Computed values

Q: What does DFT (PBEsol) give for the (110) face of titanium molybdenum nitride TiMoN in I4$_{1}$md, #109 (4.4-Å-thick slab)?
A: The surface energy is 2.98 J/m².

Task: estimate the DFT (PBEsol) result for the (11-20) surface of CdZnSe2 in P3m1 (6.2 Å film).
Answer: ionization energy 5.86 eV